Calculated properties

Compound  Space group  Case  Theory  Remark  Result
Hf2MnB2  P4/mbm  -  DFT-PBEsol  -  E_form -0.70 eV atom⁻¹
Ta3Nb3AsP5  P1  neutral Ta vacancy (next to 2 As and 4 P), 48-atom cell, from the pure elements  DFT-r2SCAN  -  E_form 3.90 eV
SnCuYS3  Ama2  -  SOGGA11  -  CBM effective mass 0.86 m_e
TiSnSi2O8  Pmmm  -  MACE-MPA-0 (machine-learned potential)  -  V/N 9.9 Å³ per atom
Zn7Ta6  R-3m  (10-11) face, 4.3 Å thick film  DFT-r2SCAN  -  E_surf 2.43 J m-2
Bi2Ni2HfMg  I-42d  -  PET-OMat-S+D3(BJ) (machine-learned potential)  -  bulk elastic modulus 97 GPa
Pt3PdNi4  P4mm  (110) surface, 3.8 Å film  DFT-PBEsol  -  magnetization M 0.55 μB/atom
RhTi5Sb2  I4/mcm  -  DFT-PBEsol  -  density of electronic states g(E) within roughly 0.4 eV on either side of the Fermi level 1.239 states/eV per atom
Nb2SrBa3O9  P-3m1  Sc_Ba (12-fold site), 1-in-9 replacement  DFT-r2SCAN  doubtful: the cell's symmetry or starting geometry may have kept it from a lower structure  lattice parameter a 5.982 angstrom; c-axis length 7.297 angstrom; ⟨d_NN⟩ (dopant site, 12-fold coordination) 2.770 angstrom; change in average atomic volume -3.800 %
In2MgSr3  P4/mmm  (110) face, 11.5 Å thick film  DFT-PBEsol  -  E_surf 0.56 J m-2
MoWSe2Te2  P3m1  Bi_Te (site 2 of 4), 1-in-12 replacement  rev-vdW-DF2  -  calculated electronic gap between occupied and empty levels 0.000 eV
HfSbTe  Immm  (100) face, 7.7 Å thick film  DFT-PBEsol  -  E_surf 1.23 J m-2
Co3MoTi4  P4/mmm  -  r²SCAN+rVV10  -  E_form -0.24 eV atom⁻¹
Zn2Cd3Se3TeS  Cm  -  DFT-HSE06  -  calculated band gap E_g 1.31 eV
Cs3AuGe4  Pmmn  (100) surface, 14.2 Å film  r²SCAN+D3(BJ)  -  calculated minimum direct energy gap 0.875 eV
Ca2LuSbO6  R-3  (11-20) surface, 11.4 Å film  DFT-PBEsol  -  calculated minimum direct energy gap 2.325 eV
HgMgO2  R-3m  Cu_Mg, 1-in-13 replacement  r²SCAN+rVV10  -  substitution energy 5.22 eV
Zn2Cd2MgS5  Cm  (010) face, 3.9 Å thick film  DFT-PBEsol  -  E_surf 0.41 J m-2
W2B3  Imm2  Vac_W^0 (8-fold site), 25-atom simulation cell  DFT (LDA)  -  density of electronic states g(E) within roughly 0.4 eV on either side of the Fermi level 0.254 states/eV per atom
KCdFBr2  P21/m  -  SevenNet-0+D3(BJ) (machine-learned potential)  -  E_form -1.80 eV atom⁻¹
Sn4Zn3AgCa2  C222  Pb_Sn (site 2 of 3), 1-in-12 replacement  DFT-PBEsol  -  substitution energy 0.35 eV
Mg6Pd5Sn  Immm  (010) surface, 10.0 Å film  DFT-HSE06  -  density of electronic states g(E) within roughly 0.2 eV on either side of the Fermi level 0.296 states/eV per atom
CuRuCaSi2  -  (100)-cut slab, approximately 8 Å thick, with La on the outermost Ca sites  DFT-PBEsol  doubtful  density of electronic states g(E) within roughly 0.2 eV on either side of the Fermi level 0.538 states/eV per atom
C3S  P6_3mc  Ge_Si, 1-in-4 replacement  DFT-HSE06  doubtful: it includes the strain energy of another functional's geometry  substitution energy 3.72 eV
In2Au3Pd4  C2/m  -  DFT-r2SCAN  -  mean separation ⟨d⟩ between palladium and its 12 closest neighbors 2.887 angstrom
In5P2Sb3  Cm  Vac_P^0 (site 1 of 2), vs. pure elements, 40 atoms/cell  DFT-HSE06  doubtful: it includes the strain energy of another functional's geometry  E_form 2.40 eV
Cr3Fe  R-3m  -  DFT-PBEsol  -  V/N 11.0 Å³ per atom
Sn2Cd2AsSb3  C2  Al_Cd, 1-in-8 replacement  DFT-r2SCAN  -  lattice parameter a 14.20 angstrom; b-axis length 6.466 angstrom; c-axis length 6.447 angstrom; ⟨d_NN⟩ (dopant site, 4-fold coordination) 2.664 angstrom; change in average atomic volume -0.426 %
Zn2Cu2Sr3As4  P-3m1  Hg_Cu, 1-in-6 replacement  PET-OMat-S (machine-learned potential)  -  substitution energy 0.72 eV
MoW2Nb  F-43m  (110) face, 11.2 Å thick film  r²SCAN+SOC  -  calculated band gap E_g 0.00 eV
Ga4CaSrO8  Imm2  O_i^0, 28-atom simulation cell  DFT-r2SCAN  -  calculated widest DOS gap near the Fermi level E_F 3.350 eV; calculated electronic gap between occupied and empty levels 3.350 eV
GaIn2AsSb2  I-4m2  (100) face, 6.6 Å thick film  HISS+SOC  -  E_vac − E_CBM 4.37 eV